CaCO3·6H2O (C2/c) / HSE06 / calculated band-gap energy: 7.00 eV
MgMnCm2O6 (P21/c) / HSE06 / calculated band-gap energy: 3.83 eV
CsPuH2Cl8 (P-1) / HSE06 / calculated band-gap energy: 2.33 eV
Ba3Rh2In4 (C2/m) / r2SCAN / calculated band-gap energy: 0.00 eV